Calculated properties

GaIrSc (space group P-62m, hexagonal); DFT (r2SCAN); electronic DOS in a window of about ±0.2 eV centered on the Fermi energy 0.619 states/eV per atom
Co2N (space group P-31m); DFT (r2SCAN); electronic DOS in a window of about ±0.2 eV centered on the Fermi energy 0.898 states/eV per atom
Cu₄Au (space group Immm, orthorhombic); BEEF-vdW; electronic DOS in a window of about ±0.2 eV centered on the Fermi energy 0.288 states/eV per atom
NbZr₂CN₂ (space group I4/mmm, tetragonal); DFT (PBEsol); electronic DOS in a window of about ±0.2 eV centered on the Fermi energy 0.295 states/eV per atom; Voigt–Reuss–Hill shear modulus 176.6 GPa; Hill-averaged Young's modulus 437.3 GPa; elastic stiffness coefficient c11 529.7 GPa; elastic stiffness coefficient c12 232.4 GPa; elastic stiffness coefficient c13 107.8 GPa
vanadium monosulfide (space group Pnma, orthorhombic), (010) surface, 7.9 Å film; hybrid DFT (HSE06); electronic DOS in a window of about ±0.2 eV centered on the Fermi energy 0.569 states/eV per atom
TaPd2 (space group Immm); rev-vdW-DF2; electronic DOS in a window of about ±0.2 eV centered on the Fermi energy 0.585 states/eV per atom; average electron speed at the Fermi level 5.147 10⁵ m/s
MoWGeSi₃ (space group Cmcm, orthorhombic), (010) surface, 4.0 Å film; GAM; electronic DOS in a window of about ±0.2 eV centered on the Fermi energy 0.972 states/eV per atom
L12-ordered Pt₃Co, (111) surface, 4.4 Å film; DFT (r2SCAN) (remark: doubtful); electronic DOS in a window of about ±0.2 eV centered on the Fermi energy 0.871 states/eV per atom; electron spin polarization in an energy window around EF -31.23 %
Zn₃NiZr₄ (space group P4/mmm, tetragonal), (110) surface, 11.5 Å film; SCAN+rVV10; electronic DOS in a window of about ±0.2 eV centered on the Fermi energy 0.964 states/eV per atom
AlMn₂O₆, (10-10) slab, about 8 Å thick (on the ordered crystal's own axes), with Fe for the outermost Mn; EV93; electronic DOS in a window of about ±0.2 eV centered on the Fermi energy 0.449 states/eV per atom; electron spin polarization in an energy window around EF 76.01 %; maximum local spin moment 2.546 μB
InAu₅Ca₄ (space group P4/mmm, tetragonal); DFT (PBEsol); electronic DOS in a window of about ±0.2 eV centered on the Fermi energy 0.555 states/eV per atom
MgSc2Ir (space group P4/mmm), (110) surface, 4.4 Å film; HSE03; electronic DOS in a window of about ±0.2 eV centered on the Fermi energy 0.850 states/eV per atom
Ti₂Zr₂N₃ (space group C2/m, monoclinic), (110) surface, 9.0 Å film; r2SCAN+rVV10+SOC; electronic DOS in a window of about ±0.2 eV centered on the Fermi energy 0.516 states/eV per atom
Al₂HfSc₄ (space group R-3m, rhombohedral), (10-11) surface, 12.3 Å film; DFT (PBEsol); electronic DOS in a window of about ±0.2 eV centered on the Fermi energy 1.219 states/eV per atom
Sn₂In₅ (space group C2/m, monoclinic), (001) surface, 22.1 Å film; hybrid DFT (HSE06) (remark: doubtful); electronic DOS in a window of about ±0.2 eV centered on the Fermi energy 0.425 states/eV per atom
Zn₂Ni₃Ti (space group P4/mmm, tetragonal), (110) surface, 7.7 Å film; DFT (LDA); electronic DOS in a window of about ±0.2 eV centered on the Fermi energy 0.681 states/eV per atom
WOF₃ (space group Cmcm, orthorhombic), atomically thin sheet, 2 layers; vdW-DF2; electronic DOS in a window of about ±0.2 eV centered on the Fermi energy 0.813 states/eV per atom
AuCuSnBi (space group P3m1), (11-20) surface, 4.4 Å film; DFT (PBEsol); electronic DOS in a window of about ±0.2 eV centered on the Fermi energy 0.488 states/eV per atom
Sn₂Rh₂Sr (space group I4/mmm, tetragonal); PBEsol+SOC; electronic DOS in a window of about ±0.2 eV centered on the Fermi energy 0.441 states/eV per atom
Rh₅Ir₄ (space group I4/mmm, tetragonal), (110) surface, 11.4 Å film; MS1; electronic DOS in a window of about ±0.2 eV centered on the Fermi energy 1.086 states/eV per atom
Cu₂Au (space group I4₁/amd, tetragonal), (001) surface, 17.2 Å film; hybrid DFT (HSE06) (remark: doubtful); electronic DOS in a window of about ±0.2 eV centered on the Fermi energy 0.292 states/eV per atom
sodium ozonide (space group Imm2, orthorhombic), (010) surface, 8.1 Å film; vdW-DF; electronic DOS in a window of about ±0.2 eV centered on the Fermi energy 0.369 states/eV per atom
CuCo₂Zr₂ (space group P4/mbm, tetragonal), (101) surface, 12.2 Å film; r2SCAN+rVV10; electronic DOS in a window of about ±0.2 eV centered on the Fermi energy 0.833 states/eV per atom
Rh2Pd (space group I4/mmm), (100) surface, 5.4 Å film; DFT (PBEsol); electronic DOS in a window of about ±0.2 eV centered on the Fermi energy 2.076 states/eV per atom